First-principles data

amorphous Ta₀.₈₇La₀.₀₇Hf₀.₀₆O₂.₄ was studied in r2SCAN+rVV10 (remark: a learned potential made the glass), where its density (d) equals 7.672 g/cm3, its E-modulus equals 89.298 GPa, its mean cationic coordination number ⟨CN⟩ equals 5.832, its average bond length equals 2.019 Å and its ΔEf equals -3.118 eV per atom. B₇Ca₁₉P₅Zr₆₉ glass was studied in r2SCAN (remark: a learned potential made the glass; the alloy has partly unmixed; not converged), where its thermopower at 300 K equals 0.7 μV/K.